DFT results

monoclinic AlGa₃N₄ (Pm) by HSE06 -> net magnetic moment μ 0.00 μB per atom
monoclinic MnO₆Se₂Sr (P2₁/c) by r2SCAN+U -> net magnetic moment μ 0.00 μB per atom